DFT results

Compound & Symmetry & Theory & Volume [Å³/atom] \\
\hline
NiSnSb & R-3m & GGA-PBEsol & 20.5 \\